DFT results

| Formula | Space group | Case | Method | Remark | Highest optical phonon frequency at Γ [cm^-1] |
|---|---|---|---|---|---|
| CuInAu$_{2}$Sn$_{2}$ | R3m, no. 160 | - | GGA-PBEsol | without LO-TO splitting | 168 |
| epsilon-titanium monoxide | - | biaxial ε$_{∥}$ = +4.5%, (0001) plane | GGA-PBEsol | without LO-TO splitting | 521 |
| TaB2 | Pmmn | - | GGA-PBEsol | without LO-TO splitting | 722 |
| CdMgZnSSe$_{2}$ | Cc, no. 9 | -0.75% [010] uniaxial strain | GGA-PBEsol | without LO-TO splitting | 340 |
| Ba$_{2}$HfTiRh$_{2}$As$_{4}$ | C222, no. 21 | lattice parameters set to Ba$_{2}$HfTiRh$_{2}$P$_{4}$ values | PET-OMAD-S (machine-learned potential) | without LO-TO splitting | 310 |
| In$_{2}$Ga$_{2}$PAs$_{3}$ | R3m, no. 160 | under 4 GPa | r²SCAN | without LO-TO splitting | 347 |
| Rb3AuBr2 | Immm | - | SG4 | without LO-TO splitting | 80 |
| Ba$_{2}$Zn$_{2}$SiSn | P$\bar{6}$m2, no. 187 | - | MACE-MPA-0 (machine-learned potential) | without LO-TO splitting | 189 |